Computed values

| Crystal | Symmetry | System | Theory | Electron band mass [mₑ] | experimental value |
|---|---|---|---|---|---|
| Bi2Br3I3 | Cm | two-dimensional structure, 2 ML | DFT (LDA) | 0.39 | - |
| BAs | P3m1 | two-dimensional structure, 1L | rev-vdW-DF2 | 0.16 | - |
| AlInO3 | R32 | - | RPBE | 0.26 | - |
| SnSSe | P3m1 | sheet, 2 layers | PBE+D3(BJ) | 0.34 | - |
| Rb3KF2Cl2 | Pm | - | DFT-PBE | 0.51 | - |
| InSc3O6 | Pc | - | DFT-PBE | 0.58 | - |
| CdMgCl4 | P2/c | - | GLLB-SC | 0.59 | - |
| GaAlCl6 | C2 | - | DFT (LDA) | 1.89 | - |
| zinc-blende CdS | F-43m | - | DFT-PBEsol | 0.11 | CdS (phase not stated): electron mass = 0.2 m_e (isotropic) |
| Sb8Se5S7 | Pm | - | r2SCAN+D3(BJ) | 0.37 | - |
| Al5Sb2PAs2 | Cm | - | DFT-PBE | 0.34 | - |
| SnSe2 | Fdd2 | - | DFT-r2SCAN | 0.26 | SnSe2 (P-3m1): electron mass = 0.4 m_e (single crystal, effective mass, n-type, uncertainty 0.2) |
| Ba4TeSe3 | Pm-3m | - | PBE+D4 | 0.40 | - |
| HfLi2Na6O6 | P1 | - | DFT-PBEsol | 0.43 | - |
| Sn2TiZrBa4O12 | I4/mmm | - | DFT-PBE | 0.30 | - |
| AlIn3Se4 | P3m1 | - | PBE+D3(BJ) | 0.11 | - |